First-principles data

| formula | system | theory | remark | result |
|---|---|---|---|---|
| the gas-phase dissociative ionization e⁻ + InMe(OMe) → InMe⁺ + OCH3 + 2 e⁻ | - | B2GP-PLYP-D3(BJ)//ωB97X-D3(BJ) | not checked against measurements | 0 K thermochemical limit for the reaction 9.17 eV |
| Ta(CH3)3Cl* on the N-terminated ε-TaN(10-11) surface | - | rev-vdW-DF2 | this method missed its lab check; some starts fell apart, so it may be short-lived | formation energy referenced to solid Ta and gas-phase CH4, HCl and H2 -1.43 eV |
| surface reaction IrF6_ads → IrF5_ads + F_ads on single-crystal Ir(211) | - | r2SCAN+rVV10//rev-vdW-DF2 | this method puts whole depositions too far uphill | energy change of the surface reaction, each species adsorbed on its own -1.84 eV |
| gas-phase ion-pair formation e⁻ + n-C4F9 → CF3CF2CF2CF⁺ (rearranged) + F⁻ + e⁻ | parent molecule: nonafluorobutyl radical | PBE0-D3(BJ)//ωB97X-D3(BJ) | not checked against measurements | 0 K thermochemical limit for the reaction 10.85 eV |
| Hf0.5Zr0.5O2 (polar orthorhombic, No. 29) doped with Gd and Ta on 3.12% and 3.12% of the cation sites respectively | zero stress, single Hf15Zr15GdTaO64 SQS, single domain, axis 1 ∥ long axis, axis 3 ∥ P (fluorite reference) | r2SCAN+rVV10 | not checked against measurements | elastic stiffness constant C44 92 GPa; elastic stiffness constant C55 92 GPa; elastic stiffness constant C66 132 GPa |
| 3C-SiC | complex formed by boron replacing carbon and boron replacing carbon, ground-state structure at each charge state q | r2SCAN | not checked against measurements | lowest diagonal component of the elastic dipole tensor in its principal axes, for charge state -1 and a Fermi level at the valence band edge (positive if it swells the crystal) 6.1 eV; elastic dipole P_mid (intermediate eigenvalue, positive for outward expansion of the crystal), charge -1, E_F = VBM 17.8 eV; most positive principal value of the elastic dipole tensor for charge state -1, Fermi level pinned at the VBM (positive for an expansive defect) 17.9 eV |
| Si(100)-(2×1), with one H on each dimer atom | band of the bend of CH bonded to two C and Hf (the 6th highest in wavenumber of 6 such; 3 modes per cell) at the reacting site after the step Si-H* + HfCp(NMe2)3 → Si-Hf(C5H5)(NMe2)2* + HNMe2, 1.2 nm² cell | rev-vdW-DF2 | not checked against measurements; the product may have lower forms | IR intensity per cell from the dynamic dipole normal to the surface 18 km/mol |
| NH3 on non-crystalline Si3N4 with surface densities of 4.3 NH2 and 4.3 NH per nm² | not dissociated, surface concentration 0.86E14 cm-2 | HSE06-D3//r2SCAN+rVV10 | not checked against measurements; one small patch, and a learned potential made the glass; the surface is metastable, as it has a lower form | adsorption energy, defined as E(adsorbate/surface) − E(surface) − E(free adsorbate) -0.57 eV |
| amorphous InGaZnO4 (a-InGaZnO4) | Zn atom (neighbours O at 1.92 and 2.00 Å; nearest metal Zn at 2.74 Å; 1.84 Å from the defect) with the most spin in its sphere at an O vacancy (charge +1; the missing O was bonded to 1 Ga and 2 Zn; nearest metals Zn at 1.8 Å, Zn at 2.6 Å, Ga at 3.5 Å, Zn at 3.6 Å and Zn at 3.6 Å) | LAK on r2SCAN geometries | not checked against measurements; a learned potential made the glass; it may ionize in a larger cell; the isotropic part lacks core polarization; this form is never the stable one in HSE06 | isotropic part of the ⁶⁷Zn hyperfine interaction 721 MHz; ⁶⁷Zn HFC tensor principal value of least magnitude 712 MHz; ⁶⁷Zn HFC tensor principal value of intermediate magnitude 712 MHz; ⁶⁷Zn hyperfine coupling A_zz (largest-magnitude principal value) 739 MHz |
| one Fe atom on free-standing pristine monolayer 1T-PtS2 | at the transition state for passing through | r2SCAN+rVV10 | - | out-of-plane distance from the center plane of the sheet 0.38 angstrom; Bader charge on the Fe atom 1.13 e; atomic moment of iron by Hirshfeld analysis 3.50 μB; net spin moment 6 μB; shortest Fe–S interatomic distance 2.24 angstrom; shortest Fe–Pt interatomic distance 2.39 angstrom |
| gas-phase reaction Al(hfac)(CH3)2 → Al(hfac)(CH2) + CH4 | hfac: hexafluoroacetylacetonate | ωB97M-V//PBE0-D3(BJ) | not checked against measurements; spin-contaminated; a ground state's spin is unsure | enthalpy of reaction at 298 K 239.7 kJ/mol |
| rutile TiO2 supercell (8 formula units) with 2 P substituting for Ti and 2 N for O | most stable of the configurations tested, unstressed C2 structure, axes as in ideal rutile with a ≤ b | PBEsol | not checked against measurements; the rutile cell is partly reconstructed | lattice parameter a 4.701 angstrom; b 4.701 angstrom; lattice parameter c 2.989 angstrom; cell volume per formula unit 32.68 Å³; largest cell-angle deviation Δθ_max from 90° 6.8 deg |